Computed values

Crystal & System & Theory & Remark & Result \\
\hline
Pca2₁ Hf₀.₅Zr₀.₅O₂ with 12.5% Ga on cation sites, compensated by vacancies on 3.12% of O sites & zero stress, one Hf₁₄Zr₁₄Ga₄O₆₂ SQS supercell, coherent switching, oxygen moving across the cation planes, Pbcm pathway & r2SCAN+rVV10 & this method missed its lab check; includes an atom's hop to another site; real films switch at far lower fields & ideal coercive field from the steepest point of the switching energy profile, forward 16.6 MV/cm; E_c (intrinsic, max. path slope, backward) 13.8 MV/cm \\
hydroxylated α-Al2O3(0001), with 15.3 bridging OH per nm² & band of the bend of OH bonded to two Al (mixed with the bend of OH bonded to two Al and Hf; the highest in wavenumber of 4 such; one mode per cell) at the reacting site after the step O-H* + Hf(MeCp)2Me(OMe) → O-Hf(MeCp)2(OMe)* + CH4, 1.4 nm² cell & r2SCAN+rVV10 & not checked against measurements; the product may have lower forms & IR intensity per cell from the dynamic dipole normal to the surface 1.9 km/mol \\